Calculated properties

At the r2SCAN level, Ni3Cu2Zn3 (Immm) shows a formation energy of -0.16 eV per atom.

At the r2SCAN level, Ir (R-3m) shows a reflectance (450 nm) of 75 %, a reflectance (550 nm) of 73 %, a reflectance (633 nm) of 74 % and a reflectance (650 nm) of 74 %.

At the r2SCAN level, Ge₃Ir₄TaY₂ (P4̄m2, no. 115) shows a volume of 18.1 Å³ per atom.

According to r2SCAN, CNb₃ (Pmmn, no. 59) has a nearest neighbours (Nb–C) of 2.12 Å.

At the r2SCAN+rVV10 level, Cs3Tl3SrI8 (R-3m) shows a field gradient Vzz (Sr) of 0.51 ×10²¹ V/m², a field gradient's asymmetry (Sr) of 0.00, a quadrupole coupling size (Sr) of 3.79 MHz and a highest NQR line (Sr) of 0.632 MHz.

According to r2SCAN, ordered HfNiCuIn₀.₅Al₀.₅ (P4̄m2, no. 115) has a nearest neighbours (Hf–Ni) of 2.62 Å, a nearest neighbours (Ni–Al) of 2.62 Å, a nearest neighbours (Hf–Cu) of 2.63 Å and a nearest neighbours (Cu–In) of 2.74 Å.

According to HSE06, BrNpO₂ (P2₁/m, no. 11) has a calculated least direct gap of 2.39 eV.

According to HSE06, BaNiAs2 (Fmm2) has a calculated band gap of 0.00 eV.